Simulation summary

Co₂Si (dicobalt silicide) [Pnma], O atoms randomly occupying interstitial sites, concentration of 6.2 per 100 lattice sites, magnetic moments initialized parallel; PBEsol; root-mean-square displacement of atoms from their ideal lattice positions: 0.15 Å; maximum principal strain relative to the perfect crystal at equal volume, in any cell, ±2 percentage points: 1.5 %; average number of Si neighbors per interstitial atom: 2; average number of Co neighbors per interstitial atom: 4
Ru (ruthenium) [P6₃/mmc], Ir randomly substituted for Ru, c = 6.2/100 per lattice site; PBEsol; root-mean-square displacement of atoms from their ideal lattice positions: 0.01 Å; maximum principal strain relative to the perfect crystal at equal volume, in any cell, ±2 percentage points: 0.1 %
W (tungsten) [Im-3m], Zn randomly substituted for W, c = 6.0/100 per lattice site; PBEsol; root-mean-square displacement of atoms from their ideal lattice positions: 0.03 Å; maximum principal strain relative to the perfect crystal at equal volume, in any cell, ±2 percentage points: 0.1 %